Computed values

compound; symmetry; case; experiment; functional; remark; result
C2N2Se3; Pnma; -; -; PBEsol+D3(BJ); -; calculated band gap 1.79 eV
SnPt2O6; C2/m; -; -; r²SCAN+D3(BJ); -; volume 12.1 Å³/atom
Pb4Mg2Se5Te; P-3m1; -; -; HSE06; -; "elastic constant C13 38.14 GPa; elastic constant C33 86.61 GPa; elastic constant C44 38.50 GPa; Poisson's ratio (Hill average) 0.268; longitudinal speed of sound in a polycrystal 3.594 km/s; transverse speed of sound in a polycrystal 2.022 km/s"
V5Pd; P4/mmm; -; -; PET-OMAD-S (machine-learned potential); -; "shear modulus (Hill average) 36.96 GPa; Young's modulus (Hill average) 103.9 GPa; elastic constant C11 243.3 GPa; elastic constant C12 156.8 GPa; elastic constant C13 145.2 GPa; elastic constant C33 263.9 GPa"
Mn3Fe3PtCo; P4mm; -0.75% biaxial strain in the (001) plane; -; GGA-PBEsol; doubtful; "lattice constant a 3.507 Å; lattice constant c 7.134 Å; density 11.10 g/cm³; mean distance to the nearest neighbour 2.434 Å; shortest distance from Fe to its first shell of neighbours 2.438 Å; longest distance from Fe to its first shell of neighbours 2.593 Å"
Cu2TiSe2Te; Imm2; -3% biaxial strain in the (001) plane; -; mBJ; -; calculated band gap 0.47 eV
Fe6Co; R-3m; at 1.5 GPa; -; PET-OMat-S (machine-learned potential); -; volume 11.4 Å³/atom
Pb3Hg2S3Te2; I-4m2; -; -; GGA-PBEsol; -; volume 34.7 Å³/atom
CoAlY; Pnma; -; -; PET-OMat-S (machine-learned potential); -; lowest optical phonon at the zone centre (negative if imaginary) 104.7 cm⁻¹
Cd5SnS5Se; P3m1; on the lattice of Pb5SnS5Se; -; GGA-PBEsol; -; calculated smallest direct gap 0.431 eV
LiNbFeSn; F-43m; -; -; LDA (VWN); -; hole mass (harmonic mean over directions) 0.895 m_e
TiIrRhGa; I-4m2; -; -; HSE06; -; calculated band gap 0.00 eV
W2MoSe6; P-6m2; -; -; GFN1-xTB (tight binding); doubtful: it relaxed to a cell whose proportions differ from the given one's by over 8%; calculated band gap 1.18 eV
A15 V3Pd; Pm-3n; +3.6% shear strain between [110] and [001]; unstrained V3Pd (A15, Pm-3n): band gap 0 eV (a metal, no gap); BEEF-vdW; -; calculated band gap 0.00 eV
LiUFe4P4; Cmmm; -; -; GGA-PBEsol; -; "lattice constant a 5.305 Å; lattice constant b 9.049 Å; lattice constant c 5.290 Å; density 7.745 g/cm³; mean distance to the nearest neighbour 2.319 Å"
C6H18F2N2Pd; C2/m; -; -; rVV10; -; volume 7.8 Å³/atom